Crystal; System; Theory; Remark; E(0/-2) − E_V in bixbyite In₂O₃ [eV]
O interstitial near the amorphous Al₂O₃/bixbyite In₂O₃(001) interface; 0.4 Å from interface 2 in a-Al₂O₃, coordinated by 2 Al and 1 In in the +2 charge state and by 4 Al in the -2 charge state; TASK; "one site in one model; the defect moves or rebonds away from this site; its depth differs with its charge; the same calculation in HSE06 missed its lab check"; 1.63